Calculated properties

I$_{\mathrm{S}}$ (next to 3 Zr) in ordered Hf$_{0.5}$Zr$_{0.5}$S$_{0.5}$Se$_{1.5}$ (P3m1) (1 in 6) was studied in HSE06+D3(BJ), where its calculated gap between filled and empty levels equals 0.000 eV.
The (100) facet of Ba$_{2}$Fe$_{2}$OSe$_{2}$F$_{2}$ (I4/mmm) (8.2 Å film) was studied in HSE06, where its net magnetic moment equals 0.8 μB per atom.
Within r²SCAN, a neutral Al vacancy (site 1 of 3) in Ca2PdZn3Al4 (P-4m2) (30-atom cell) is found to have a mean outward shift of the defect site's first shell of neighbours of -0.019 Å and a largest shift of a host atom of 0.085 Å.
Within HSE06, W$_{\mathrm{Hf}}$ in HfCoSi (Pnma) (1 in 8) is found to have a density of states within about 0.4 eV of the Fermi level of 0.394 states/eV per atom.
The (10-10) facet of LaPtPdIn (P6$_{3}$mc) (12.0 Å film) was studied in HSE06, where its calculated band gap equals 0.0 eV.
The (100) facet of MnFe$_{3}$Co (Imm2) (3.6 Å film) was studied in HSE06 (remark: doubtful), where its work function equals 3.7 eV.
Bi$_{\mathrm{Te}}$ in a sheet of Ga$_{2}$S$_{2}$Te (1 in 12) was studied in rev-vdW-DF2, where its work function equals 5.3 eV.
The (001) facet of CaGa$_{2}$Sn (Pnma) (11.3 Å film) was studied in PET-OMAD-S (machine-learned potential), where its surface energy equals 0.5 J/m².
Within r²SCAN, Pt$_{4}$PdAu (P4/mmm) is found to have a density of states within about 0.2 eV of the Fermi level of 1.370 states/eV per atom.
Within HSE12, FePd$_{3}$Ni$_{2}$ (P2/m) (remark: doubtful: it relaxed to a cell whose proportions differ from the given one's by over 8%) is found to have a density of states within about 0.4 eV of the Fermi level of 0.298 states/eV per atom, a spin polarisation near the Fermi level of -47.02 % and a largest spin moment on one atom of 3.709 μB.
Within PBEsol, Ir$_{3}$Sn$_{7}$ (Im-3m) is found to have a density of states within about 0.4 eV of the Fermi level of 0.289 states/eV per atom.
Within r²SCAN, As$_{\mathrm{N}}$ (site 8 of 8) in YScN$_{2}$ (R3m) (1 in 24) is found to have a lattice constant a of 3.359 Å, a lattice constant c of 65.68 Å, a mean distance from the doped site to its 6 nearest neighbours of 2.583 Å and a change in volume per atom of 2.818 %.
The (110) facet of NiVO$_{4}$ (C2/c) (4.5 Å film) was studied in PET-OMat-S (machine-learned potential), where its surface energy equals 0.3 J/m².
Within HSE06, the (100) facet of Li$_{2}$O (lithia) (P4$_{2}$/mnm) (10.7 Å film) is found to have an electron affinity of 0.8 eV.
A sheet of InClBr2 (P1) (2 layers) was studied in PET-MAD-S 1.6+D3(BJ) (machine-learned potential), where its cleavage energy equals 0.2 J/m².
Si$_{\mathrm{Zn}}$ in orthorhombic perovskite zinc metagermanate (1 in 8) was studied in r²SCAN, where its lattice constant a equals 5.152 Å, its lattice constant b equals 7.374 Å, its lattice constant c equals 5.008 Å, its mean distance from the doped site to its 4 nearest neighbours equals 1.951 Å and its change in volume per atom equals 2.668 %.